Computed values

Formula, System, Theory, Result
"layered hexagonal phase of ZnO with a calcium cation fraction of 25%, constrained to stay flat", "in-plane lattice fixed to that of wurtzite (0001) at 0% biaxial strain, one Zn36Ca12O48 special quasirandom structure", r²SCAN+rVV10, average QTAIM atomic charge of Zn 1.28 e; average QTAIM atomic charge of Ca 1.52 e; average QTAIM atomic charge of O -1.34 e
w-Zn0.67Mg0.33O with 4.17% Se on the anion sublattice, "fully relaxed, single Zn32Mg16O46Se2 SQS", r²SCAN+rVV10, average QTAIM atomic charge of Zn 1.25 e; average QTAIM atomic charge of Mg 1.74 e; average QTAIM atomic charge of O -1.43 e; average QTAIM atomic charge of Se -0.91 e